Rh1 Sn1 Ti1 [P6_3/mmc] was studied in DFT-r2SCAN, where its interband imaginary permittivity ε″ at 3 eV equals 15 and its interband imaginary permittivity ε″ at 5 eV equals 10.

brannerite-type ZnV2O6 [C2/m] was studied in DFT-r2SCAN, where its elastic tensor component C11 equals 138 GPa, its elastic tensor component C12 equals 83.3 GPa, its elastic tensor component C13 equals 30.0 GPa, its elastic tensor component C22 equals 231 GPa, its elastic tensor component C23 equals 79.4 GPa and its elastic tensor component C33 equals 86.8 GPa.

NpSe2Br2 [C2/m] was studied in r2SCAN+rVV10, where its elastic tensor component C44 equals 7.4 GPa, its elastic tensor component C55 equals 5.2 GPa, its elastic tensor component C66 equals 16.8 GPa, its elastic tensor component C15 equals -0.3 GPa, its elastic tensor component C25 equals -0.4 GPa and its elastic tensor component C35 equals -1.2 GPa.

Within DFT-HSE06, C1 Cu1 Li1 O3 [Ibca] is found to have a computed E_g^dir of 4.25 eV and a computed fundamental gap including spin–orbit effects of 4.25 eV.

Within r2SCAN+rVV10, Al1 Cl6 In1 Pb1 [P312] is found to have a V/N of 29 Å3/atom.

Within DFT-r2SCAN, In1 Sr1 Zn3 [I4mm] is found to have an E_f of -0.3 eV/atom.

Br9 Cs3 Hg1 Mn2 [R3m] was studied in r2SCAN+U+rVV10, where its E_f equals -1.5 eV/atom.

Ge1 Pt1 Y2 [P2_1/m] was studied in DFT-r2SCAN, where its elastic tensor component C46 equals 0.4 GPa.

Sb-121 Mossbauer data on As1 Na2 Sb1 Te4 [P2/m] was studied in r2SCAN+rVV10, where its Sb IS vs. InSb equals -7.19 mm/s, its Sb Mössbauer quadrupole coupling constant e²qQ equals -0.86 mm/s, its EFG V_zz (Sb) equals 1.95 ×10²¹ V/m² and its η of the EFG at Sb equals 0.53.

Within DFT-r2SCAN, Cr1 Ga1 Nb6 [Pm-3] is found to have a C_abs/V of a small sphere in water (400–700 nm) of 11 μm²/μm³ and a C_abs/V of a small sphere in water (700–1350 nm) of 2.7 μm²/μm³.

Within DFT-r2SCAN, Ni12 P7 Sr2 [P-6] is found to have a C_abs/V of a small sphere in water (400–700 nm) of 22 μm²/μm³ and a C_abs/V of a small sphere in water (700–1350 nm) of 6.1 μm²/μm³.

Ca1 Cu2 La1 Si2 [P-3m1] was studied in DFT-r2SCAN, where its magnitude of the La quadrupole coupling constant equals 19.4 MHz, its highest pure quadrupole resonance frequency of lanthanum equals 4.16 MHz, its EFG V_zz (Cu) equals 5.99 ×10²¹ V/m², its η of the EFG at Cu equals 0.00, its magnitude of the Cu quadrupole coupling constant equals 31.8 MHz and its highest pure quadrupole resonance frequency of copper equals 15.9 MHz.

C18H18Br2N2O2 [P-1] was studied in DFT-r2SCAN, where its electronic band gap at the r2SCAN level without SOC equals 3.66 eV.

Rh3Pt4 [Immm] was studied in DFT-r2SCAN, where its bulk modulus B equals 234 GPa.

Al1 Ba1 Cu1 [P2_13] was studied in DFT-r2SCAN, where its bulk modulus B equals 42 GPa.

Within r2SCAN+rVV10 shifted to the HSE06 gap, RbSnBr2F [P21/m] is found to have a refractive index n (λ → ∞) of 2.02, an electronic dielectric constant of 4.08, a real refractive index (589 nm) of 2.11, a Δn (long-wavelength limit) of 0.304, a Δn(589 nm) of 0.372 and an Abbe number V_d of 15.

Cu1 I2 O2 Sr2 [I4/mmm] was studied in r2SCAN+rVV10, where its energy separation to the next valence band of the same spin equals 0.28 eV.

Pd2V2O7 [C2/c] was studied in r2SCAN shifted to the HSE06 gap, where its computed absorption onset relative to the band gap equals 0.18 eV, its photon energy at which the direct absorption coefficient reaches 10 μm⁻¹ equals 3.03 eV, its direct absorption coefficient at 589 nm equals 0.00 per μm and its theoretical maximum power conversion efficiency of a 0.5 μm thick solar cell from direct absorption equals 6.5 %.

Within r2SCAN+rVV10, C4H8N2OS [P2_1/c] is found to have a band gap pressure coefficient of -80.9 meV/GPa, a computed volume deformation potential of the band gap a_V of 1.04 eV, a computed dE_g^dir/d ln V of 0.86 eV and a bulk modulus of elasticity of 12.9 GPa.

Within DFT-r2SCAN, O2 Se1 Tm2 [P-3m1] is found to have an electron DOS mass m_de of 1.1 m0, a conduction-band effective DOS at 300 K of 2.8e+19 cm^-3, a spacing of the two lowest CBs of 1.78 eV, a m_h* of 0.73 m0, a hole DOS effective mass of 2.0 m0 and an effective density of states for holes at T = 300 K of 7e+19 cm^-3.

Within DFT-HSE06, Bi1 Br2 Sb1 Sr4 [P2/m] is found to have a computed band gap of 1.3 eV.

Within r2SCAN+rVV10, Ir1 Pd1 Se6 [P-1] is found to have a hole effective mass at 2° from the c axis of 0.89 m0, an effective hole mass along a direction 16 degrees from the crystallographic b axis of 2.7 m0 and a m_h* (14° from a*) of 4.5 m0.

F8 Mn2 Si1 [C2/m] was studied in r2SCAN+U, where its mean atoms-in-molecules (AIM) charge on Mn equals 1.70 e, its mean atoms-in-molecules (AIM) charge on Si equals 3.42 e and its mean atoms-in-molecules (AIM) charge on F equals -0.85 e.

Within DFT-r2SCAN, Ge1 Ni2 Sr1 [Pmmn] is found to have a bulk modulus B of 72 GPa.